Calculations on the H impurity in a Σ7 [1̄11](321) symmetric tilt boundary of FCC Cu (at interstitial sites, 1.05 atoms nm⁻² of solute) with r²SCAN + Landauer transport (remark: this method missed its lab check on pure metals' clean boundaries; may not be converged) yield a solute-induced increase in specific grain boundary resistance of 0.025 fΩ m², a resistance-area product of 0.182 fΩ m², a 1 − T̄ (T̄ = mean electron transmission probability) of 17.2 % and a G/A (Landauer) of 0.9473 ×10¹⁵ S/m².
Calculations on N at the Σ19 (116)[1-10] symmetric tilt grain boundary in bcc Mo (interstitial, 3.27 solute atoms per nm²) with r²SCAN + Landauer transport (remark: this method missed its lab check on pure metals' clean boundaries; may not be converged; the boundary changed form in its last relaxation) yield a solute-induced increase in specific grain boundary resistance of 0.133 fΩ m², a resistance-area product of 0.984 fΩ m², a 1 − T̄ (T̄ = mean electron transmission probability) of 54.9 % and a G/A (Landauer) of 0.5586 ×10¹⁵ S/m².
Calculations on boron at a Σ7 (0001) twist boundary in hexagonal close-packed ruthenium (at interstitial sites, 2.26 atoms nm⁻² of solute) with PBEsol + Landauer transport (remark: the same calculation in r2SCAN missed its lab check on pure metals' clean boundaries; the solute changed the boundary's structure; may not be converged) yield a solute-induced increase in specific grain boundary resistance of -0.045 fΩ m², a resistance-area product of 0.580 fΩ m², a 1 − T̄ (T̄ = mean electron transmission probability) of 49.3 % and a G/A (Landauer) of 0.8502 ×10¹⁵ S/m².
Calculations on Ti in the Σ = 5 (210) symmetric tilt boundary of fcc Ir, tilt axis [001] (substitutional (Ir replaced), solute loading 6.05 atoms per nm²) with r²SCAN + Landauer transport (remark: this method missed its lab check on pure metals' clean boundaries; may not be converged) yield a solute-induced increase in specific grain boundary resistance of 0.699 fΩ m², a resistance-area product of 1.15 fΩ m², a 1 − T̄ (T̄ = mean electron transmission probability) of 70.3 % and a G/A (Landauer) of 0.6089 ×10¹⁵ S/m².
Calculations on Mn substituting for Al at the Σ3 (112)[1-10] symmetric tilt grain boundary in CsCl-type NiAl (1.24 solute atoms per nm²) with LDA + Landauer transport (remark: the same calculation in r2SCAN missed its lab check on pure metals' clean boundaries; what a magnetic solute adds depends strongly on the functional; may not be converged) yield a solute-induced increase in specific grain boundary resistance of 0.082 fΩ m², a resistance-area product of 0.356 fΩ m², a 1 − T̄ (T̄ = mean electron transmission probability) of 27.2 % and a G/A (Landauer) of 0.7654 ×10¹⁵ S/m².
With LAK + Landauer transport, we obtain for interstitial C at the Σ7 (321)[-111] symmetric tilt grain boundary in CsCl-type RuAl (solute coverage of 1.0 nm⁻²) (remark: the same calculation in r2SCAN missed its lab check on pure metals' clean boundaries; may not be converged) a solute-induced increase in specific grain boundary resistance of -0.13 fΩ m², a resistance-area product of 1.05 fΩ m², a 1 − T̄ (T̄ = mean electron transmission probability) of 58.8 % and a G/A (Landauer) of 0.5623 ×10¹⁵ S/m².
With r²SCAN + Landauer transport, we obtain for Cu at the Σ11 (113)[1-10] symmetric tilt grain boundary in fcc Rh (substituting for Rh, 1.19 solute atoms per nm²) (remark: this method missed its lab check on pure metals' clean boundaries; may not be converged) a solute-induced increase in specific grain boundary resistance of 0.037 fΩ m², a resistance-area product of 0.231 fΩ m², a 1 − T̄ (T̄ = mean electron transmission probability) of 35.3 % and a G/A (Landauer) of 1.528 ×10¹⁵ S/m².